First-principles data

[r2SCAN meta-GGA] magnesium antimonate in P-31m: density = 5.75 g/cm³, energy above competing phases = 72 meV/atom, cohesive energy = 4.53 eV/atom [lab value: MgSb2O6 (bystromite, P42/mnm): density 5.7 g/cm³ (natural mineral)]
[HSE06 hybrid DFT] BiPbOSF in Pnma: calculated band gap = 1.94 eV
[r2SCAN meta-GGA] Ba3Ta2O8 in R-3m: density = 6.59 g/cm³, energy above competing phases = 51 meV/atom, cohesive energy = 6.68 eV/atom
[r2SCAN+rVV10] Ba3B4O8Cl2 in P2/c: formation energy = -2.89 eV/atom
[r2SCAN+U] CsCoCrCl6 in F-43m: density = 3.27 g/cm³, energy above competing phases = 177 meV/atom
[r2SCAN+U+rVV10] Tl2Fe2O3(OH)4·H2O in P1: formation energy = -1.11 eV/atom
[HSE06 hybrid DFT] indium oxybromide in Pmmn: calculated least direct gap = 3.51 eV
[PBE+U] Fe3LiO6 in R3: formation energy = -1.57 eV/atom